Computed values

| Formula | Space group | System | Method | Remark | Δρ⊥/ρ0 (orbital, averaged over three axes, Bλ = 100 T·nm) [%] | Δρ⊥/ρ0 (orbital, averaged over three axes, Bλ = 1000 T·nm) [%] | Orbital Δρ∥/ρ0 averaged over three axes at Bℓ = 100 T·nm [%] | Orbital Δρ∥/ρ0 averaged over three axes at Bℓ = 1000 T·nm [%] |
|---|---|---|---|---|---|---|---|---|
| YPdZn | P-62m | r2SCAN-optimized geometry | r2SCAN + Boltzmann transport with a constant mean free path | not checked against measurements | 2.9 | 60 | 1.8 | 29 |